crystal, case, method, remark, thermodynamic threshold (T = 0 K) [eV]
gas-phase ion-pair formation e⁻ + Hf(OMe)3(OSiMe3) → Hf(OMe)3⁺ + OSiMe3⁻ + e⁻, -, B2GP-PLYP-D3(BJ)//ωB97X-D3(BJ), not checked against measurements, 9.05
gas-phase dissociative electron attachment e⁻ + CoCp(CO)(CNMe) → Co(CO)(CNMe)⁻ + Cp, CNMe: methyl isocyanide, ωB97M-V//ωB97X-D3(BJ), not checked against measurements; the double hybrid and the other functionals disagree; a ground state's spin is unsure; spin-contaminated, 2.66
gas-phase dissociative ionization e⁻ + SbH2(OSiMe3) → SbH(OSiMe3) + H⁺ + 2 e⁻, -, ωB97M-V//ωB97X-D3(BJ), not checked against measurements, 16.14
gas-phase dissociative electron attachment e⁻ + MgH(NEt2) → MgH⁻ + NEt2, -, r2SCAN-D4//ωB97X-D3(BJ), not checked against measurements, 2.07